near-interface V_Ga at Al₂SiO₅/GaN(0001), GaN side of interface 1, the Ga-face (0001) of GaN facing Al₂SiO₅, 6.1 Å in, 4 N neighbours
functional: TASK
remark: one site in one model; the same calculation in HSE06 missed its lab check
disproportionation energy U_eff for 2 D^q → D^(q+1) + D^(q−1), q = -1: 0.41 eV
disproportionation energy U_eff for 2 D^q → D^(q+1) + D^(q−1), q = -2: 0.43 eV

clean monoclinic HfO₂(1̄11) surface, Si atom (in SiH3; bonded to 3 H, and to O of the surface) of reacted SiH3Cl (split into SiH3 (on O) and Cl (on Hf)), surface coverage 0.76 nm⁻²
functional: r²SCAN ΔSCF on r²SCAN+rVV10 geometries
remark: not checked against measurements; other products may be lower
Si 2p3/2 BE shift from the gas-phase SiH₃Cl value for Si with bonds to 3 H and Cl: -1.47 eV
ΔEIS(Si 2p3/2) vs. Si bonded to 3 H and Cl in gaseous SiH₃Cl: -0.20 eV
screening contribution to the Si 2p3/2 CLS relative to gas-phase SiH₃Cl (Si bonded to 3 H and Cl): -1.27 eV

wurtzite aluminum nitride (space group P6₃mc, hexagonal), Mo replacing Al (Mo_Al), charge state +1, S = 1, approximately C_3v symmetry
functional: r²SCAN on HSE06 geometries
total spin population on the Al atoms: 0.13 electrons
total spin population on the Mo atoms: 1.53 electrons
total spin population on the N atoms: 0.34 electrons

amorphous 2:3:1 indium-gallium-zinc oxide, H atom (of a hydroxyl; nearest O at 0.989 and 1.85 Å; its O has Ga at 1.90 Å (which has 4 O), In at 2.24 Å (6 O), In at 2.57 Å (4 O)) at interstitial H (charge -1; as a hydroxyl; nearest metals Ga at 2.4 Å, Ga at 2.8 Å, Zn at 2.8 Å, In at 2.9 Å and In at 3.1 Å)
functional: HSE06 on r²SCAN geometries
remark: such values missed their lab check, which had only other elements; a learned potential made the glass; it may ionize in a larger cell; metals trap two of the electrons, and in HSE06 such forms are almost never as stable as charge +1; includes a lasting rearrangement of the glass
electric quadrupole coupling constant C_Q of the ²H nucleus: 0.228 MHz
asymmetry parameter of the nuclear quadrupole interaction: 0.08